[HSE06//r2SCAN+rVV10] rearranged NH2- and NH-terminated amorphous Si3N4 surface in which 2.6 NH2 groups per nm² have been replaced by fluorine, 1.16 nm² supercell (remark: one patch of a glass that a learned potential made): VBM of the upper half of the slab vs. vacuum = -6.56 eV, lowest empty level of the top half of the slab, measured from vacuum = -1.22 eV
[HSE06//r2SCAN+rVV10] hydroxylated wurtzite ZnO(0001) with 5.6 bridging OH per nm², after replacing 1.8 OH per nm² by Cl, 1.08 nm² supercell (remark: a rebuilt layer, which a real surface needn't reach; the polar slab has an unscreened field): VBM of the upper half of the slab vs. vacuum = -6.44 eV, lowest empty level of the top half of the slab, measured from vacuum = -3.51 eV
[r2SCAN+rVV10] initially clean a-HfO2 after O → 2 F exchange at 10.0 O sites per nm², 1.20 nm² supercell (remark: a rebuilt layer, which a real surface needn't reach; one patch of a glass that a learned potential made; the slab may be too thin): VBM of the upper half of the slab vs. vacuum = -9.02 eV, lowest empty level of the top half of the slab, measured from vacuum = -4.45 eV
[HSE06//r2SCAN+rVV10] H-terminated Si(110) (one H per top Si atom) with 0.8 HF per nm² adsorbed, 1.25 nm² supercell (remark: a rebuilt layer, which a real surface needn't reach; r2SCAN+rVV10 missed its lab check on level shifts): VBM of the upper half of the slab vs. vacuum = -5.39 eV, lowest empty level of the top half of the slab, measured from vacuum = -3.71 eV
[HSE06//r2SCAN+rVV10] rearranged OH-terminated amorphous SiO2 with 0.7 OH/nm² replaced by F, 1.45 nm² supercell (remark: one patch of a glass that a learned potential made): VBM of the upper half of the slab vs. vacuum = -9.08 eV, lowest empty level of the top half of the slab, measured from vacuum = -1.58 eV
[HSE06//r2SCAN+rVV10] hydroxylated bixbyite In2O3(111) (3.4 bridging OH/nm²) after adsorption of 2.3 HCl/nm², 1.78 nm² supercell (remark: a rebuilt layer, which a real surface needn't reach): VBM of the upper half of the slab vs. vacuum = -7.55 eV, lowest empty level of the top half of the slab, measured from vacuum = -4.66 eV
[r2SCAN+rVV10] 4H-SiC(0001), with one H on each top Si atom, after adsorbing 3.1 HF per nm², 0.98 nm² supercell (remark: a rebuilt layer, which a real surface needn't reach; on the hexagonally stacked one of this polytype's two terraces; this method missed its lab check on level shifts): VBM of the upper half of the slab vs. vacuum = -6.19 eV, lowest empty level of the top half of the slab, measured from vacuum = -3.48 eV
[r2SCAN+rVV10] a rearranged form of fluorinated monoclinic ZrO2(-111), with F, 1.33 nm² cell: VBM of the upper half of the slab vs. vacuum = -9.17 eV, lowest empty level of the top half of the slab, measured from vacuum = -4.47 eV
[HSE06//r2SCAN+rVV10] HCl/a-Al2O3 (coverage 0.9 nm⁻², clean starting surface), 1.11 nm² supercell (remark: a rebuilt layer, which a real surface needn't reach; one patch of a glass that a learned potential made): VBM of the upper half of the slab vs. vacuum = -8.29 eV, lowest empty level of the top half of the slab, measured from vacuum = -2.88 eV
[HSE06//r2SCAN+rVV10] rearranged, initially bare β-Ga2O3(010) with 5.1 O/nm² each replaced by 2 F, 1.37 nm² supercell (remark: a rebuilt layer, which a real surface needn't reach): VBM of the upper half of the slab vs. vacuum = -9.45 eV, lowest empty level of the top half of the slab, measured from vacuum = -4.04 eV
[HSE06//r2SCAN+rVV10] initially bare anatase TiO2(101), after adsorbing 7.8 HCl per nm², 1.16 nm² cell: VBM of the upper half of the slab vs. vacuum = -8.77 eV, lowest empty level of the top half of the slab, measured from vacuum = -5.53 eV
[HSE06//r2SCAN+rVV10] initially bare MgO(100) surface at HCl coverage of 5.7 nm⁻², 1.41 nm² supercell (remark: a rebuilt layer, which a real surface needn't reach): VBM of the upper half of the slab vs. vacuum = -8.23 eV, lowest empty level of the top half of the slab, measured from vacuum = -2.51 eV